Computed values

Crystal; Space group; System; Functional; Formation energy from competing phases (BEEF-vdW) [meV atom⁻¹]
Ti4ZrN; No. 15; compare: mixture; BEEF-vdW against the same mixture relaxed again; 52
HfZr3N4; R-3m; compare: mixture; BEEF-vdW against the same mixture relaxed again; 19
RhZr2Ge2; No. 12; compare: mixture; BEEF-vdW against the same mixture relaxed again; 36
Al4Mo; No. 8; compare: mixture; BEEF-vdW against the same mixture relaxed again; 34